Relaxed structures from a DFT study of one impact of a neutral 25 eV Xe atom on initially bare Si(100), with buckled dimers (p(2×2)), after adding 13.5 F per nm²; incident along the normal, aimed at a point 0.1 Å from the highest Si atom, on a line that passes 1.30 Å from F 0.8 Å above the top and 1.50 Å from F 0.6 Å above the top

They can include metastable forms, forms that only their symmetry keeps from distorting, and reference structures, such as a clean host or a free molecule. Many lattices were held, and may come from another functional. Learned potentials proposed many of the starting structures, and made any amorphous part.

A slab after an impact (32 F, 32 H and 112 Si atoms), relaxed in r2SCAN with the first 64 atoms held:
176
Lattice="10.8715 10.8715 0 -10.8715 10.8715 0 0 0 24.9" pbc="T T F"
H -1.903 3.509 2
H 3.515 3.532 2.007
H -0.791 4.621 2
H 4.622 4.638 2.007
H -4.622 6.233 2.007
H 0.791 6.251 2
H -3.515 7.339 2.007
H 1.903 7.362 2
H -7.338 8.945 2
H 3.533 8.945 2
H -1.92 8.968 2.007
H 8.951 8.968 2.007
H -6.227 10.056 2
H -0.814 10.074 2.007
H 4.644 10.056 2
H 10.057 10.074 2.007
H -10.057 11.669 2.007
H -4.644 11.687 2
H 0.814 11.669 2.007
H 6.227 11.687 2
H -8.951 12.775 2.007
H -3.533 12.798 2
H 1.92 12.775 2.007
H 7.338 12.798 2
H -1.903 14.381 2
H 3.515 14.404 2.007
H -0.791 15.492 2
H 4.621 15.51 2.007
H -4.622 17.105 2.007
H 0.791 17.123 2
H -3.515 18.211 2.007
H 1.903 18.234 2
Si 0 0 2.928
Si -2.718 2.718 2.928
Si 2.718 2.718 2.928
Si -5.436 5.436 2.928
Si 0 5.436 2.928
Si 5.436 5.436 2.928
Si -8.154 8.154 2.928
Si -2.718 8.154 2.928
Si 2.718 8.154 2.928
Si 8.154 8.154 2.928
Si -5.436 10.872 2.928
Si 0 10.872 2.928
Si 5.436 10.872 2.928
Si -2.718 13.589 2.928
Si 2.718 13.589 2.928
Si 0 16.307 2.928
Si -1.359 1.359 4.287
Si -4.077 4.077 4.287
Si 1.359 4.077 4.287
Si -6.795 6.795 4.287
Si -1.359 6.795 4.287
Si 4.077 6.795 4.287
Si -9.513 9.513 4.287
Si -4.077 9.513 4.287
Si 1.359 9.513 4.287
Si 6.795 9.513 4.287
Si -6.795 12.231 4.287
Si -1.359 12.231 4.287
Si 4.077 12.231 4.287
Si -4.077 14.948 4.287
Si 1.359 14.948 4.287
Si -1.359 17.666 4.287
Si 0.008 19.018 5.546
Si 2.686 5.469 5.622
Si -5.45 8.147 5.648
Si -0.014 8.178 5.596
Si 5.405 8.186 5.643
Si -2.668 10.829 5.631
Si 8.136 10.887 5.636
Si -5.429 13.547 5.574
Si 0.016 13.58 5.634
Si 5.436 13.584 5.591
Si 2.72 16.312 5.638
Si -0.004 2.728 5.655
Si -2.71 5.414 5.672
Si -8.145 10.878 5.69
Si 2.72 10.882 5.709
Si -2.732 16.302 5.727
Si 4.069 4.069 6.924
Si 1.309 6.831 6.933
Si 4.103 14.923 6.942
Si 1.336 17.721 6.925
Si -1.3 20.38 6.864
Si 1.361 1.407 7.037
Si -4.109 6.769 6.997
Si 6.762 6.888 7.035
Si -1.301 9.524 6.997
Si -4.053 12.165 6.99
Si 1.322 12.248 7.049
Si 6.744 12.248 6.986
Si -1.336 4.062 7.074
Si -6.794 9.475 7.061
Si 4.09 9.49 7.104
Si -1.268 14.943 7.054
Si -4.285 14.712 7.317
Si -2.68 8.11 8.256
Si 2.729 13.646 8.342
Si -2.632 19.103 8.261
Si -0.02 21.717 8.28
Si 0.061 5.474 8.377
Si 5.325 5.541 8.391
Si 2.645 8.093 8.379
Si -5.362 10.808 8.379
Si -0.079 10.957 8.427
Si -2.559 13.456 8.398
Si -8.072 13.612 8.365
Si 8.115 13.553 8.378
Si 5.405 16.258 8.362
Si 0.112 16.355 8.363
Si 2.63 19.006 8.389
Si 5.463 10.896 8.456
Si 7.392 10.008 9.549
Si 9.088 11.75 9.517
Si 1.868 4.54 9.601
Si -3.745 9.654 9.59
Si 1.919 15.485 9.604
Si 3.613 17.213 9.579
Si -1.324 17.696 9.629
Si 3.489 6.305 9.668
Si -1.343 6.827 9.71
Si 1.288 9.475 9.682
Si -6.748 12.148 9.67
Si 3.972 12.227 9.731
Si -4.106 14.863 9.738
Si 6.764 14.896 9.757
Si 1.196 20.359 9.756
Si -1.345 12.38 10.148
F 0.007 13.299 10.268
F 6.7 6.921 10.681
Si -3.026 16.645 10.8
F 1.385 1.567 10.868
Si -2.986 5.701 10.933
Si -8.488 11.159 10.872
Si -0.476 8.618 10.96
Si 2.518 10.907 11.035
Si -5.558 13.574 11.045
Si 5.214 13.677 11.04
F -4.121 6.843 11.105
Si -2.091 10.369 11.085
Si -0.528 19.35 11.061
F -0.55 3.481 11.274
F -6.074 8.791 11.266
F -2.148 13.317 11.268
Si -6.894 7.457 11.602
F 4.857 8.411 11.646
Si 0.835 4.184 11.657
Si 8.285 9.633 11.683
F -6.661 14.552 11.678
F 4.237 14.792 11.672
Si 4.144 7.008 11.802
F 1.337 11.689 11.761
Si 1.268 15.338 11.835
Si 9.175 11.743 11.884
F -0.27 15.734 11.878
F 2.583 18.926 12.064
F 0.421 5.592 12.251
F 3.36 10.351 12.263
F 5.775 12.846 12.275
F -4.786 12.896 12.252
F -2.569 5.296 12.413
F -8.142 10.881 12.396
F -2.866 16.405 12.357
F -0.109 8.27 12.479
F 8.351 12.964 12.475
F -0.011 18.761 12.462
F 5.081 6.06 12.649
F -2.6 10.463 12.604
F -0.309 0.842 12.667
F 2.832 7.211 12.659
F 1.479 14.016 12.658
F 2.034 16.45 12.666
F 1.505 3.4 12.846
F 7.648 8.738 12.847
F -6.224 6.774 12.85
